Tl<sub>2</sub>ZnF<sub>4</sub> in I4/mmm / DFT (PBEsol) / bulk modulus 47 GPa
K<sub>3</sub>SeF in Pm-3m / DFT (r2SCAN) / bulk modulus 26 GPa
LiMgBN<sub>2</sub> in I-4m2 / PET-OMAD-S (machine-learned potential) / bulk modulus 80 GPa
Zr<sub>4</sub>Ti<sub>2</sub>TaBi in Amm2 / DFT (PBEsol) / bulk modulus 112 GPa
BaTa<sub>7</sub>O<sub>9</sub> in P4/mmm / DFT (r2SCAN) / bulk modulus 235 GPa
Fe7InCN in P4/nmm / MACE-MPA-0 (machine-learned potential) / bulk modulus 195 GPa
Y<sub>2</sub>S<sub>2</sub>Se in R-3m, lattice parameters set to Bi<sub>2</sub>S<sub>2</sub>Se values / rev-vdW-DF2 / bulk modulus 24 GPa
Pd<sub>6</sub>Pt in C2/m, lattice parameters set to Rh<sub>6</sub>Pt values / MACE-MPA-0 (machine-learned potential) / bulk modulus 250 GPa
NbNi<sub>7</sub> in P-6m2 / PET-OMat-S (machine-learned potential) / bulk modulus 203 GPa
Ti<sub>4</sub>MnMoNi<sub>2</sub> in P4/mmm / SevenNet-l3i5 (machine-learned potential) / bulk modulus 179 GPa
Al<sub>3</sub>BNAs<sub>3</sub> in Cm / PET-MAD-S 1.6 (machine-learned potential) / bulk modulus 90 GPa
HfNiC2 in P4/nmm / DFT (PBEsol) / bulk modulus 255 GPa
Cd3ZnTe4 in R3m / Stillinger-Weber (force field) / bulk modulus 46 GPa
Sr<sub>2</sub>ZrO<sub>2</sub>Se<sub>2</sub> in I4/mmm / SevenNet-0 (machine-learned potential) / bulk modulus 66 GPa
BaPbIn<sub>4</sub>O<sub>8</sub> in Pm / SevenNet-l3i5 (machine-learned potential) / bulk modulus 41 GPa
In<sub>4</sub>BiAs<sub>2</sub>Sb in C222, chemically ordered, C222 / MACE-MPA-0 (machine-learned potential) / bulk modulus 43 GPa
Ba<sub>3</sub>ScTi<sub>2</sub>O<sub>9</sub> in P-3m1 / MACE-MPA-0 (machine-learned potential) / bulk modulus 138 GPa
BaZnIn in P6<sub>3</sub>/mmc / PET-OMAD-S (machine-learned potential) / bulk modulus 32 GPa
MnAg<sub>2</sub> in Pnma / MACE-MPA-0 (machine-learned potential) / bulk modulus 90 GPa
Li<sub>2</sub>BaCrO<sub>4</sub> in I-42m, lattice parameters set to Li<sub>2</sub>SrCrO<sub>4</sub> values / LC-ωPBE / bulk modulus 132 GPa
ScAuCd in P4/mmm / PET-OMAD-S (machine-learned potential) / bulk modulus 94 GPa
MnCr<sub>6</sub>Al<sub>6</sub> in Immm / PET-OMat-S (machine-learned potential) / bulk modulus 132 GPa
Hf<sub>2</sub>ReRh in P4/mmm / DFT (PBEsol) / bulk modulus 214 GPa
Y<sub>2</sub>ZnAl in P4/mmm / PET-OMat-S (machine-learned potential) / bulk modulus 60 GPa